DFT results

## gaseous Rh(acac), name: (acetylacetonato)rhodium
PBE0-D3(BJ)//ωB97X-D3(BJ) results
remark: a ground state's spin is unsure
S–T gap E_triplet − E_singlet (without ZPVE): 0.03 eV

## bare C54-TiSi2(001) slab, reaction [C6H6N]* + HfCl4 → Cl* + [C6H6N]HfCl3 at a full inhibitor layer of aniline (bound by aniline → C6H6N* + H*; 4.5 per nm²), lateral cell area: 1.57 nm²
optB88-vdW//r²SCAN+rVV10 results
remark: not checked against measurements; from a constrained structure, not a true saddle; the slab has a lower form
ETS relative to the separated reactants: 1.15 eV
energy barrier with respect to the adsorbed state: 1.64 eV

## CH2CHOH* → CH2COH* + H* on Rh(111)
harmonic transition-state theory on r²SCAN+rVV10//rev-vdW-DF2 results
remark: the same calculation in rev-vdW-DF2 missed its lab check on barriers; the slab's lower magnetic state isn't used
log10(kf/s⁻¹) at 200 °C: 10.6
log10(kf/s⁻¹) at 300 °C: 11.1
log10(kf/s⁻¹) at 400 °C: 11.5
log₁₀(k_−1/s⁻¹), reverse step, per site with θ = 1 for each reacting adsorbate, T = 300 °C: 7.3
log10 of the reactive sticking probability at 300 °C: 0.0

## interstitial O2 in a-InGaZnO with In:Ga:Zn = 1:1:4, at a site beside a void where it rests at charge 0 as a triplet O2 molecule, with O bonded to Zn at 2.41 Å, and O bonded to Zn at 2.22 Å
HISS results
remark: a learned potential made the glass; not checked against measurements, and a related check on crystals missed; one site in one model
correlation energy U including structural relaxation: 1.22 eV

## Ru(0001), with a full layer of H in fcc hollows, adsorbed atomic S, coverage 0.99 per nm²
r²SCAN on r²SCAN+rVV10 geometries results
work function Φ of the adsorbate/substrate system: 4.99 eV

## amorphous mixed oxide of indium, gallium and zinc in the atomic proportions 2:2:1, Ga atom (bonded to 4 O at 1.80 to 1.87 Å), sample 2, generated by quenching, no defect introduced
HSE06 on r²SCAN geometries results
remark: such values missed their lab check; a learned potential made the glass; the sign means little, as η is near 1
nuclear quadrupole coupling constant C_Q of ⁷¹Ga: 15.2 MHz

## gaseous tBuOH, name: tert-butanol
r²SCAN-D4//ωB97X-D3(BJ) results
adiabatic ionisation potential (AIP): 9.29 eV

## InGaZnO4 (R3m) containing 1.4×10²¹ cm⁻³ of Ce_Ga defects (11.1% of Ga sites), crystal with Ga and Zn in separate layers, periodic array of neutral dopants, at the undoped r2SCAN lattice, site symmetry m
r²SCAN results
remark: not checked against measurements
net magnetic moment per dopant: 0.86 Bohr magnetons

## Si0.5Ge0.5(100)-(2×1), with one Cl on each dimer atom, one impact of a neutral 25 eV Ar atom, incident along the normal, aimed at a point 0.1 Å from the highest atom, which is Cl, on a line that passes 0.10 Å from Cl 2.0 Å above the top and 0.75 Å from Ge at the top, slab at 0 K, depths below the host's highest atom, negative above it
r²SCAN molecular dynamics results
remark: one trajectory, not a mean
projectile dNN (t = 63.9 fs): 3.56 angstrom
projectile dNN (t = 87.5 fs): 3.98 angstrom

## perovskite PbTiO3, (001) film at +2% biaxial strain, space group Amm2, pseudocubic axes a ≤ b
GGA-PBEsol results
remark: not checked against measurements
unit cell parameter a: 4.071 angstrom
b-axis lattice constant: 4.071 angstrom
c: 3.826 angstrom
volume per f.u.: 63.39 Å^3
average M–X–M angle between connected octahedra: 165.0 degrees

## interstitial Ru in Si-rich a-SiN:H (13 at.% H), charge state q = -1, electron chemical potential at midgap, average over the cells' most stable sites
r²SCAN results
remark: not checked against measurements; the glass is a bond-switching model
solution energy relative to bulk Ru: 1.49 eV
insertion energy relative to an isolated Ru atom: -4.78 eV

## diamond cubic Si (Fd-3m), cobalt interstitial (Co_i), overall spin moment 2 μB when the defect charge is +1, 1 μB when it is 0
r²SCAN results
remark: the spin is unsure; such energies were too low in their lab check
classical (Franck-Condon) emission energy for radiative electron capture at charge +1: 0.19 eV
E_abs for electron photoemission to the conduction band from q = 0 (vertical): 0.26 eV
Eem^vert (h⁺ capture, initial q = 0): 0.51 eV
E_opt (vertical), hole photoionization to the valence band from charge +1: 0.59 eV

## amorphous In-Ga-Zn oxide (In:Ga:Zn = 3:1:2), Zn atom (bonded to 4 O; 3.97 Å from the defect) at interstitial H (charge -1; as a hydroxyl; nearest metals Zn at 2.2 Å, In at 2.5 Å, In at 2.7 Å, Ga at 3.3 Å and Ga at 3.3 Å)
HSE06 on r²SCAN geometries results
remark: such values missed their lab check; a learned potential made the glass; the structure isn't a minimum in HSE06; it may ionize in a larger cell; metals trap two of the electrons, and in HSE06 such forms are almost never as stable as charge +1; includes a lasting rearrangement of the glass
⁶⁷Zn quadrupole coupling constant (C_Q): 23.0 MHz

## Al_6 on clean Ti-terminated TiN(111), putative global minimum, unreacted with the surface
GGA-PBEsol results
remark: the same calculation in r2SCAN+rVV10 missed its lab check; a larger cell may hold a lower, longer shape; the slab's magnetism may be an artefact
per-atom dissociation energy of the supported cluster into isolated adatoms: 0.64 eV
formation energy per atom with respect to bulk metal: -0.69 eV
average binding energy per atom of the supported cluster, free-atom reference (positive = bound): 4.50 eV
fragmentation energy, N → 4 + 2 atoms, both fragments adsorbed: 1.62 eV
fragmentation energy, N → 3 + 3 atoms, both fragments adsorbed: 1.20 eV

## interstitial F at the coincidence interface of Si-terminated CoSi2(111) with N-terminated wurtzite AlN(000-1), 1.10 nm² of interface per solute atom, surface cell ratio 9:13, relative rotation 13.9°, residual AlN strain 0.7% / 0.7%
r²SCAN results
remark: this method missed its lab check; an idealized interface, with no sites tried inside the AlN; a lower, rearranged form isn't counted; a lower, rearranged form on a fracture surface isn't counted; the conductor would break within itself first
Rice-Wang ΔW_sep per solute, solute retained on the cleaved CoSi2 surface (< 0 embrittling): -1.36 eV
solute-induced change in the work of separation per unit area, with the solute left on the CoSi2 fracture surface: -0.20 J/m²

## Σ11 [1-10] (554)_1/(-1-18)_2 asymmetric tilt boundary in an fcc Cu bicrystal
RPBE results
remark: not checked against measurements; may depend on the cell's size
work of separation, W_sep: 1.98 J/m²

## amorphous mixed oxide of indium, gallium and zinc in the atomic proportions 1:2:1, O atom (bonded to 1 In and 2 Ga at 1.85 to 2.10 Å), sample 4, generated by quenching, no defect introduced
LAK on r²SCAN geometries results
remark: such values missed their lab check; a learned potential made the glass
nuclear quadrupole coupling constant C_Q of ¹⁷O: 5.05 MHz

## amorphous mixed oxide of indium, gallium and zinc in the atomic proportions 3:1:1, In atom (neighbours O at 2.10, 2.18, 2.20 and 2.21 Å; nearest metal In at 3.09 Å; 1.87 Å from the defect) with the most spin in its sphere at an O vacancy (charge +1; the missing O was bonded to 3 In; nearest metals In at 1.9 Å, In at 2.1 Å, In at 2.7 Å, Zn at 3.2 Å and In at 3.6 Å)
LAK on r²SCAN geometries results
remark: not checked against measurements; a learned potential made the glass; the isotropic part lacks core polarization; this form is never the stable one in HSE06
isotropic hyperfine constant A_iso of ¹¹⁵In: 2044 MHz
¹¹⁵In A-tensor principal value (smallest by absolute value): 1963 MHz
second-strongest principal hyperfine coupling to the indium-115 nucleus: 1965 MHz
largest-magnitude principal value of the ¹¹⁵In hyperfine tensor: 2204 MHz

## Ti-doped m-HfO2 (P21/c), 9.38 cat% Ti, fully relaxed, single Hf29Ti3O64 SQS
r²SCAN results
remark: not checked against measurements
mean optical dielectric constant: 4.73

## gaseous SeH(OEt), name: ethoxohydridoselenium
B2GP-PLYP-D3(BJ)//ωB97X-D3(BJ) results
remark: not checked against measurements; the ion is at best metastable
adiabatic ionisation potential (AIP): 8.46 eV

## wurtzite AlN (P63mc), substitutional selenium on the nitrogen site (SeN), net charge +1 e
r²SCAN + T-matrix results
remark: not checked against measurements; the defect's scattering is probably a little low; a weak resonance can come from the cell's size
frequency of resonant phonon scattering: 3.8 THz

## adsorbed layer of N atoms on Ni/Si-terminated NiSi(111), simulation cell of 1.16 nm² in the surface plane
RPBE//rev-vdW-DF2 results
remark: not checked against measurements; the surface itself rearranges
E_f per adsorbate at 5.2 nm⁻² (average, referenced to N2(g)): -0.24 eV
E_f per adsorbate at 10.4 nm⁻² (average, referenced to N2(g)): -0.22 eV
E_f per adsorbate at 15.5 nm⁻² (average, referenced to N2(g)): 0.03 eV

## anatase TiO2:Al,H (1 Al replacing Ti, 1 interstitial H, 8-formula-unit cell), lowest in energy of the arrangements tried, cell shape and volume relaxed, space group P1, parent anatase cell axes with a ≤ b
r²SCAN+rVV10 results
remark: not checked against measurements; includes local shifts around the defects
average Ti polar off-centering along a: 0.020 angstrom
mean polar off-centring of titanium along the b axis: 0.017 angstrom
average polar shift of Ti in the c direction: 0.035 angstrom
ionic polarization P_ion (nominal charges): 5.1 μC/cm2

## interstitial Na in amorphous MgAl2O4, net charge +1, mean of the cells
PBEsol on r²SCAN geometries results
remark: not checked against measurements; a learned potential made the glass
Em (10 Å, from lowest-energy site): 2.39 eV